First-principles data

With DFT-r2SCAN, we obtain for CdCoIrSi(110) surface (space group P4mm) (8.0 Å film) a net magnetic moment of 0.24 μB/atom.
Calculations on C40 VSi<sub>2</sub>(0001) surface (space group P6<sub>4</sub>22) (8.4 Å film) with DFT-PBEsol yield a net magnetic moment of 0.21 μB/atom.
With DFT-r2SCAN, we obtain for the (100) surface of CeAgSb2 (space group P4/nmm) (8.7 Å film) a net magnetic moment of 0.23 μB/atom.
With rev-vdW-DF2, we obtain for Bi<sub>2</sub>MnTe<sub>4</sub> (space group R-3m) a net magnetic moment of 0.71 μB/atom.
Calculations on a (100) film of NbV (about 8 Å thick, with Cr for the outermost V) with DFT-PBE (remark: doubtful) yield a net magnetic moment of 0.28 μB/atom.
Calculations on a (0001) film of Cu (about 10 Å thick, with Co for the outermost Cu) with DFT (LDA) yield a net magnetic moment of 0.68 μB/atom.
Calculations on Ni<sub>6</sub>Pt (space group C2/m) with DFT-PBEsol yield a net magnetic moment of 0.58 μB/atom.
Calculations on NiCu (space group C2/m) with DFT-r2SCAN yield a net magnetic moment of 0.20 μB/atom.
With revPBE, we obtain for NiClI (space group R3m) a net magnetic moment of 0.67 μB/atom.
Calculations on the (101) surface of LaMn2Ge2 (space group I4/mmm) (11.4 Å film) with DFT-PBEsol yield a net magnetic moment of 1.02 μB/atom.
With DFT-PBE, we obtain for the (111) surface of Mn3Ge (space group Pm-3m) (8.3 Å film) a net magnetic moment of 1.43 μB/atom.
Calculations on NbVO<sub>4</sub> (space group P-42<sub>1</sub>m) with DFT (LDA) yield a net magnetic moment of 0.33 μB/atom.
Calculations on the (010) surface of CoFe (space group P21/m) (11.8 Å film) with AM05 yield a net magnetic moment of 2.20 μB/atom.
Calculations on Cu<sub>2</sub>CoTi(110) surface (space group Pmmm) (4.3 Å film) with revPBE (remark: doubtful) yield a net magnetic moment of 0.02 μB/atom.
Calculations on SnFe<sub>3</sub>(110) surface (space group Fm-3m) (4.2 Å film) with DFT-PBEsol yield a net magnetic moment of 1.77 μB/atom.
With optB86b-vdW, we obtain for LaCoSi (space group P4/nmm) a net magnetic moment of 0.10 μB/atom.